{"formula": "Hf4 N8 Y3", "sg": "C2/m, No. 12", "xc": "r2SCAN", "net spin moment [μ_B/atom]": 0.00}